optB88-vdW//rev-vdW-DF2 gives the reaction Ni(CH2CHCH2)(Cp)* → Ni(cyclo[CCHCHCHCH])(CH2CHCH2)* + H* on Al/Ni-terminated NiAl(110) precovered with 12.8 Al per nm² (0.94 nm² cell) (remark: the same calculation in rev-vdW-DF2 missed its lab check on clean surfaces' barriers; the surface itself rearranges; a lower path, on which other bonds change too, may exist; it binds differently on the clean surface) an energy of the transition state less that on the clean surface, both relative to the gas of -0.03 eV.
PBEsol gives indium at the coincidence-lattice interface between the (001) faces of Cu and TiN (one solute atom per 0.83 nm², matched at 13:9 surface cells, rotated by 33.7°, TiN strained by 1.5% and 1.5%) (remark: not checked against measurements; an idealized interface, with no sites tried inside the TiN) a segregation energy from a substitutional site in bulk Cu (negative if bound) (most stable site) of -0.85 eV.